Fe<sub>4</sub>Co<sub>4</sub>PtNi (space group Amm2) was studied in mBEEF (remark: doubtful: it includes the strain energy of another functional's geometry), where its formation energy equals -0.1 eV/atom.